DFT results

- BrCe2ClSe2 in P-4m2, -2% uniaxial deformation along [001]: PBEsol+SOC net magnetic moment μ 0.30 μ_B/atom